Computed values

Within r²SCAN, CrB₃ [R3̄m] (in the unit cell of WB₃) (remark: doubtful: the average over energy may be far from the value at the Fermi level itself, and can even change the other way) is found to have an electronic density of states near the Fermi level (within about 0.2 eV) of 0.424 states/eV per atom.
Within r²SCAN, MoSi2-type Au₂Al is found to have an electronic density of states near the Fermi level (within about 0.2 eV) of 0.223 states/eV per atom, an average v_F of 12.31 10⁵ m/s, a Hill-averaged shear modulus G_H of 30.19 GPa, a Young's modulus (Voigt–Reuss–Hill average) of 84.83 GPa and a Voigt-Reuss-Hill Poisson ratio ν_VRH of 0.405.
Within r²SCAN+rVV10, CaTl₂Bi₂ [P6₃/mmc] is found to have an electronic density of states near the Fermi level (within about 0.2 eV) of 0.236 states/eV per atom.
Within HSE03, Mg₃La₃Pt₂Pd [P6̄2m] is found to have an electronic density of states near the Fermi level (within about 0.2 eV) of 0.658 states/eV per atom.